We ran r²SCAN+rVV10 on a free-standing (100) film of 6 cation layers cut from antipolar orthorhombic (Pbca) Hf0.5Zr0.5O2 (indexed on a 10.0 × 5.2 × 5.1 Å cell, Hf and Zr in alternate planes, with 1 HCl taken up on each face per 27 Å² cell) (remark: not checked against measurements) and found that its average bond length of 2-fold coordinated surface Cl is 2.74 Å, its mean net Bader charge of surface Cl coordinated to 2 metal atoms is -0.69 e, its average bond length of 2-fold coordinated surface O is 1.94 Å, its mean net Bader charge of surface O coordinated to 2 metal atoms is -1.17 e, its average bond length of 4-fold coordinated surface O is 2.19 Å and its mean net Bader charge of surface O coordinated to 4 metal atoms is -1.36 e.